Simulation summary

Q: What does r²SCAN give for LaYAg₃ in Cmcm?
A: The resistivity times mean free path along worst axis is 21.2 ×10⁻¹⁶ Ω m².

Q: What does r²SCAN give for MnNi₁₄Sb in P4/mmm?
A: The resistivity times mean free path along worst axis is 11.3 ×10⁻¹⁶ Ω m² and the spin polarisation of current is 58 %.

Q: What does r²SCAN give for YPd₄Cu₃ in P4/mmm?
A: The resistivity times mean free path along worst axis is 17.5 ×10⁻¹⁶ Ω m².

Q: What does r²SCAN give for Pt₃CuB in C2/m?
A: The resistivity times mean free path along worst axis is 14.7 ×10⁻¹⁶ Ω m².

Task: estimate the r²SCAN result for Cr₃RhAs₄ in P2/m.
Answer: resistivity times mean free path along worst axis 23.0 ×10⁻¹⁶ Ω m² and spin polarisation of current 4 %

Q: What does r2SCAN+U give for BiU₃O₄ in P4/mmm?
A: The resistivity times mean free path along worst axis is 149 ×10⁻¹⁶ Ω m² and the spin polarisation of current is -16 %.

Task: estimate the r²SCAN result for TaVRh₂ in P4/mmm.
Answer: resistivity times mean free path along worst axis 12.9 ×10⁻¹⁶ Ω m²

Q: What does r²SCAN give for PtInGa₄ in P2₁/m?
A: The resistivity times mean free path along worst axis is 22.0 ×10⁻¹⁶ Ω m².

Q: What does r²SCAN give for MoNi₂Rh in Pmmn?
A: The resistivity times mean free path along worst axis is 19.3 ×10⁻¹⁶ Ω m².

Q: What does r2SCAN+rVV10 give for Y2PdSb2 in P63mc?
A: The resistivity times mean free path along worst axis is 325 ×10⁻¹⁶ Ω m².

Q: What does r²SCAN give for Sr2YPt4Sn3 in P-4m2?
A: The resistivity times mean free path along worst axis is 51.2 ×10⁻¹⁶ Ω m².

Task: estimate the r²SCAN result for HfRuAl₅ in P4/mmm.
Answer: resistivity times mean free path along worst axis 15.6 ×10⁻¹⁶ Ω m²